With optB88-vdW//rev-vdW-DF2, we obtain for the reaction CH2NH2* → CH2* + NH2* on Si-terminated ZrSi2(021) (axes c < a < b) (remark: not checked against measurements) a ΔE_rxn (species adsorbed separately) of -0.85 eV.
Calculations on (Y, Ta)-codoped t-ZrO2 (P42/nmc) with dopants on 6.25% and 6.25% of cation sites, respectively (film constrained in plane to the (001) net of the polar phase, biaxially strained by 0%, own lowest-energy orientation, alloy modeled by one Zr28Y2Ta2O64 SQS) with DFT-r2SCAN (remark: not checked against measurements) yield a minimum pseudocubic lattice parameter of 5.080 angstrom, an intermediate edge length of the pseudocubic cell of 5.108 angstrom and a maximum pseudocubic lattice parameter of 5.290 angstrom.
Calculations on O interstitial in an amorphous In-Zn mixed oxide (In:Zn = 5:1 by moles of metal) (at a site where it rests at charge 0 as a peroxide ion, with O bonded to Zn at 1.98 Å, Zn at 2.05 Å, In at 2.22 Å, and O bonded to Zn at 2.01 Å, In at 2.42 Å, In at 2.44 Å, Fermi level at the conduction band minimum, against ½O2) with HISS (remark: a learned potential made the glass; not checked against measurements, and a related check on crystals missed; a single hole may be bound too weakly; one site in one model) yield a formation energy in charge state -1 of 0.27 eV.
With rev-vdW-DF2, we obtain for Co(CO)(NO) adsorbate on CoSi2(111), Si-terminated a minimum adsorbate–surface Co–Si distance of 2.23 angstrom, a shortest adsorbate-surface Co-Co bond length of 2.46 angstrom, a minimum adsorbate–surface N–Si distance of 1.79 angstrom, a minimum adsorbate–surface N–Co distance of 1.87 angstrom, a minimum adsorbate–surface O–Si distance of 1.81 angstrom and a d_Co–C of the adsorbed species of 1.75 angstrom.
With DFT-r2SCAN, we obtain for an In atom (bonded to 5 O and 1 H; to 5 O without the defect; 2.05 Å from the defect) at interstitial H (charge -1; as H on metal; nearest metals In at 1.8 Å, In at 2.0 Å, Zn at 3.0 Å, Zn at 3.0 Å and Zn at 3.2 Å) in amorphous In-Ga-Zn-O (In:Ga:Zn = 1:1:4) (remark: not checked against measurements; a learned potential made the glass; usually not the lowest form at this charge; includes a lasting rearrangement of the glass; without the cell's charged background, about 0.2 eV higher per unit of positive charge; with the core hole its sign may differ) a ΔEB(In 1s, initial state) with respect to the pristine-film In average of 0.29 eV and an initial-state In 1s core-level binding energy shift relative to the same atom in the defect-free structure of 0.17 eV.
With ωB97M-V//ωB97X-D3(BJ), we obtain for the gas-phase dissociation Ni(OH)(acac)⁻ → Ni(OH) + acac⁻ (acac: acetylacetonato) (remark: not checked against measurements) a dissociation energy (T = 0 K) of 2.56 eV.
Calculations on gaseous SiH3SiHN(CH(CH3)2)2 with ωB97M-V//ωB97X-D3(BJ) (remark: not checked against measurements) yield an IE_ad of 5.73 eV.
Calculations on SiHF3* → SiHF2* + F* on Mo(110) with harmonic transition-state theory on optB88-vdW//rev-vdW-DF2 (remark: the same calculation in rev-vdW-DF2 missed its lab check on barriers; the path may rise further; it probably has a faster way to split; only an estimate, as no saddle converged) yield a log10 of the forward rate constant in s⁻¹ at 200 °C of 11.2, a log10 of the forward rate constant in s⁻¹ at 300 °C of 11.4, a log10 of the forward rate constant in s⁻¹ at 400 °C of 11.5, a log10(k_rev/s⁻¹) at 300 °C, per site at unit coverages of 1.9 and a log10 of the reactive sticking probability at 300 °C of -1.5.
Calculations on an isolated pair of neutral Ni and As atoms (lowest electronic state found, head-on collision, by centre-of-mass energy) with scalar-relativistic Hartree-Fock (remark: not checked against measurements) yield a minimum interatomic separation R_min in a collision at 3000 eV of 0.3925 angstrom.
With DFT-PBEsol, we obtain for the band of the symmetric C-H stretch of CH3 bonded to N (mixed with the C-H stretch of CH2 bonded to C and N; one mode per cell) at the reacting site after the step N-H* + Hf(NEtMe)4 → N-Hf(NEtMe)3* + HNEtMe on β-Si3N4(0001) with 6.0 NH2 and 6.0 NH per nm² (1.5 nm² cell) (remark: not checked against measurements; the product may have lower forms; rough, from few k-points) a per-cell infrared absorption intensity summed over x and y in the surface plane of 24 km/mol.
With rev-vdW-DF2, we obtain for an ordered monolayer of the alcohol C10H5F17O (R-OH → RO* + H*, R = 1H,1H,2H,2H-perfluorodecyl, H* on a surface anion) on bare monoclinic HfO2(-111) (3.44 molecules per nm², 3 per cell) (remark: this kind of calculation missed its lab check; protons moved, so the layer isn't quite the equation's product) a film thickness from the topmost atom of the uncoated substrate to the topmost atom of the monolayer, ignoring hydrogen of 12.6 angstrom.
Calculations on the aqueous equilibrium [HfF6]²⁻ + F⁻ ⇌ [HfF7]³⁻ with ωB97M-V/C-PCM//B3LYP-D4 with no outer waters (remark: the same calculation in ωB97M-V/SMD missed its lab check) yield a log K for binding at 25 °C of -4.2.
With DFT-r2SCAN, we obtain for interstitial N at the coincidence interface of tetragonal WSi2(110) with Si-terminated 3C-SiC(111) (one solute atom per 0.71 nm², matched at 4:9 surface cells, rotated by 0.2°, SiC strained by -1.7% and -2.5%) (remark: not checked against measurements; an idealized interface, with no sites tried inside the SiC) an interstitial segregation energy from bulk WSi2 at the lowest-energy segregation site (negative if exothermic) of -4.23 eV.
Calculations on gaseous W(CO)3 (name: tricarbonyltungsten) with ωB97M-V without VV10//ωB97X-D3(BJ) yield a μ of 6.80 D.
With HSE06 on r2SCAN+rVV10 geometries, we obtain for polar orthorhombic Hf0.5Zr0.5O2 (space group 29) with cation-site Bi at 12.5% and compensating O vacancies on 3.12% of the O sublattice (cell and ions relaxed to zero stress, single Hf14Zr14Bi4O62 SQS cell) (remark: not checked against measurements) a calculated energy gap (counting any defect levels) of 3.65 eV.
Calculations on SiH3CH2CHCH2/CoSi(100) with mixed Co/Si termination with rev-vdW-DF2 (remark: some starts fell apart, so it may be short-lived) yield a ΔE_ZPE upon adsorption of 0.02 eV, a sum of net atomic Bader charges over the adsorbate of -0.21 e, an adsorption-induced work function shift Δφ for a surface area of 1.17 nm² per adsorbate of -0.28 eV and a highest-frequency harmonic mode of the adsorbate of 3080 cm⁻¹.